When the reaction CH3I* → CH3* + I* on Ru(0001) is calculated with harmonic transition-state theory on optB88-vdW//rev-vdW-DF2 (remark: the same calculation in rev-vdW-DF2 missed its lab check on barriers), the log10 of the forward rate constant in s⁻¹ (200 °C) is 8.8, the log10 of the forward rate constant in s⁻¹ (300 °C) is 9.4, the log10 of the forward rate constant in s⁻¹ (400 °C) is 9.8, the log10 of the backward rate constant in s⁻¹ (300 °C, per site at unit coverages) is -6.1 and the log10 of the reaction probability per collision from the gas (300 °C) is 0.0.
We ran harmonic transition-state theory on optB88-vdW//rev-vdW-DF2 on the elementary step MoOCl4* → MoCl4* + O* on B-covered Mo(110) with 23.2 preadsorbed B atoms per nm² (A = 1.12 nm²) (remark: the same calculation in rev-vdW-DF2 missed its lab check on clean surfaces' barriers; an adsorbed state may be short-lived; an earlier saddle may be higher; may be too fast, as any rise to the separated fragments isn't counted) and found that its log10 of the forward rate constant in s⁻¹ (200 °C) is 2.9, its log10 of the forward rate constant in s⁻¹ (300 °C) is 4.7 and its log10 of the forward rate constant in s⁻¹ (400 °C) is 6.0.